DFT results

With SevenNet-l3i5+D3(BJ) (machine-learned potential), we obtain for Br4Cl2RbScZn [#5] a transverse speed of sound in a polycrystal of 1.365 km/s and an elastic Debye temperature of 144.4 K.